Calculated properties

rhombohedral barium titanium oxide, substitutional Mg impurity at the Ba site by r²SCAN (remark: this charge state isn't settled) => distance from the Mg atom to its nearest neighbour, O (charge +3) 2.13 Å, displacement of the Mg atom from the lattice site (charge +3) 0.82 Å
t-zirconium oxide, substitutional Mg impurity at the Zr site by DD-RSH-CAM (remark: this charge state isn't settled) => distance from the Mg atom to its nearest neighbour, O (charge +2) 1.91 Å, displacement of the Mg atom from the lattice site (charge +2) 0.58 Å